{"compound": "amorphous indium-zinc oxide (1:2 In:Zn)", "system": "Zn atom (neighbours O at 1.94, 1.95 and 1.96 Å; H at 1.78 Å; nearest metal Zn at 3.12 Å; 1.78 Å from the defect) at an O vacancy holding two H (charge 0; as two H on metals; the missing O was bonded to 4 In; nearest metals In at 2.3 Å, In at 2.6 Å, In at 2.6 Å, In at 2.8 Å and Zn at 3.0 Å)", "method": "HSE06 ΔSCF on r2SCAN geometries", "remark": "not checked against measurements; a learned potential made the glass", "Zn 2p binding energy relative to the average for zinc in the defect-free film [eV]": 0.10}
{"compound": "clean TiSi₂(001) with the C54 structure", "system": "reaction AcOH → OAc* + H* (by O-H scission, with further changes of bonds; AcOH = acetic acid), 1.57 nm² cell", "method": "r2SCAN+rVV10", "remark": "other bonds change too; the slab has a lower form", "dTS(O–H) of the bond cleaved in the reaction [angstrom]": 1.35, "lower bound on the imaginary frequency of the transition state [cm⁻¹]": 1269, "ΔE_ZPE of the transition state with respect to the isolated reactants [eV]": -0.15}
{"compound": "amorphous InGaZnO4", "system": "In atom (with a share of the trapped electrons; neighbours O at 2.10, 2.14 and 2.15 Å; nearest metal In at 2.87 Å; 3.4 Å from the defect) at interstitial H (charge -1; as a hydroxyl; nearest metals Ga at 2.4 Å, Ga at 2.4 Å, Zn at 2.6 Å, Zn at 3.1 Å and Zn at 3.1 Å)", "method": "r2SCAN", "remark": "such values missed their lab check, which had only other elements; a learned potential made the glass; metals trap two of the electrons, and in HSE06 such forms are almost never as stable as charge +1; includes a lasting rearrangement of the glass", "¹¹⁵In NMR quadrupolar coupling parameter C_Q [MHz]": -214, "quadrupole asymmetry parameter η": 0.38}
{"compound": "substitutional La at the Al site in amorphous Al₂O₃ between two Ru(0001) electrodes", "system": "8.9 Å from the electrode's outer plane at interface 2, in the amorphous Al2O3, at a site bonded to 4 O, 10.5×10¹³ per cm²", "method": "r2SCAN", "remark": "one site in one model; the defect moves or rebonds away from this site; includes a wider rearrangement of the stack; not checked against measurements", "formation energy at the electrode's Fermi level (against double hcp La and fcc Al) [eV]": -0.73}